DFT results

According to r2SCAN, glide on (111) with slip vector 1/6[11-2] in gallium(III) antimonide (GaSb) in F-43m (in the glide set, under 3% compressive strain along the plane's normal, counting the work against that constant stress) has a slip vector length of 2.504 Å.
At the HSE06 ΔSCF on r²SCAN+rVV10 geometries level, a surface Ge atom (bonded to H and 2 Ge, and to C of the adsorbate; 1.4 Å below the adsorbate-free surface's top heavy atom) beside reacted acetylacetone (enol) (inserted into a surface Ge-Si bond) on Si<sub>0.5</sub>Ge<sub>0.5</sub>(100) surface with OH bound to the Si atom and H to the Ge atom of each dimer, on alternating sides of the row (coverage 0.82 per nm²) (remark: one random arrangement of the alloy; a 3p hole stands in for the 3d one; other products may be lower) shows a core-level Ge 3d5/2 binding energy (from the vacuum level of the adsorbate-free surface, calibrated to one measured line) of 33.75 eV and a core-level Ge 3d5/2 binding-energy shift (relative to the substrate's own line) of 0.33 eV.
At the rev-vdW-DF2 level, the reaction SiHI2* → SiHI* + I* on Si-terminated ZrSi2(021) (axes c < a < b) (remark: not checked against measurements) shows a reaction energy (each species adsorbed separately) of -0.88 eV.
According to scalar-relativistic MP2, the O–Ca pair (neutral atoms, isolated) (lowest electronic state found, spin-unrestricted) (remark: unlike r2SCAN's) has a net number of unpaired spins (0.125 Å apart) of 2, a net number of unpaired spins (0.15 Å apart) of 2, a net number of unpaired spins (0.2 Å apart) of 2, a net number of unpaired spins (0.25 Å apart) of 2, a net number of unpaired spins (0.3 Å apart) of 2 and a net number of unpaired spins (0.35 Å apart) of 2.
At the PBEsol on rescaled r²SCAN geometries (VASP) level, substitutional P on the As site at the (111) intrinsic stacking fault in indium monoarsenide (InAs) in F-43m (charge 0, relative to its site in the bulk) (remark: not checked against measurements) shows a site energy (0.4 Å from the fault's middle towards the anion face, in hexagonal stacking) of -0.001 eV, a site energy (3.1 Å from the fault's middle towards the cation face, in hexagonal stacking) of 0.000 eV and a site energy (4.0 Å from the fault's middle towards the anion face, in cubic stacking) of -0.001 eV.
At the r2SCAN level, V migration by the interstitial mechanism in wurtzite AlN in P63mc (path: the lowest for long-range travel within one plane, charge +2) (remark: depends on the cell's size; not checked against measurements) shows a migration barrier of 2.67 eV.
At the PBE0-D3(BJ)//ωB97X-D3(BJ) level, the gas-phase dissociative electron attachment e⁻ + Mg(NH2) → Mg + NH2⁻ (remark: not checked against measurements) shows a thermochemical threshold energy at 0 K of 1.37 eV.
According to ωB97M-V//ωB97X-D3(BJ), the gas-phase dissociation HNEt2 → NEt2 + H (parent molecule: diethylamine) (remark: not checked against measurements) has a bond dissociation energy at 0 K of 3.93 eV.
At the rev-vdW-DF2 level, an ordered monolayer of the phosphonic acid C10H6F17O3P (R-PO(OH)2 → RPO3H* + ½ H2, R = 1H,1H,2H,2H-perfluorodecyl) on pristine W(110) (remark: this kind of calculation missed its lab check) shows a packing density with the lowest energy per molecule (out of 2.36, 2.83 and 3.54) of 3.54 molecules/nm².
According to DD-r²SCAN, boron at the silicon position next to a silicon monovacancy (B<sub>Si</sub>–V<sub>Si</sub>) in 4H-carborundum (on the hexagonal site of Si and the hexagonal site of Si, net spin 1 μB at charge 0 and 0 μB at charge -1) (remark: the same atoms are lower as another defect; may be a broken-symmetry spin state; the spin is unsure; such barriers missed their lab check, and real ones can be far lower) has a Marcus capture barrier (electron capture at charge 0) of 1.60 eV, a classical capture barrier from the configuration-coordinate curves (hole capture at charge -1) of 0.40 eV and a Marcus capture barrier (hole capture at charge -1) of 0.10 eV.
According to transition-state theory on r²SCAN+rVV10, the reaction Si-O + H2 → Si-H + H-O of one molecule with one Si-O bond in SiO<sub>2</sub> with an amorphous structure (at one 1.62 Å bond picked as typical, with the attacked Si bonded to 4 O, and the leaving O to 2 Si at an angle of 139° to the bond) (remark: not checked against measurements; a learned potential made the glass; may be several orders of magnitude too high; the highest of 2 saddles; no tunnelling or back reaction) has a log10 of the rate constant in s⁻¹ (once the molecule is beside the bond, 25 °C) of -35.7 and a log10 of the rate per bond in s⁻¹ (in equilibrium with the gas at 1 bar, 25 °C) of -40.7.
According to optB88-vdW on rev-vdW-DF2 geometries, an ordered monolayer of the phosphonic acid C11H26NO3P (R-PO(OH)2 → RPO3H* + ½ H2, R = 11-aminoundecyl) on pristine Ru(0001) (remark: this kind of calculation missed its lab check) has a packing density with the lowest energy per molecule (out of 3.17, 3.97 and 4.54) of 4.54 molecules/nm².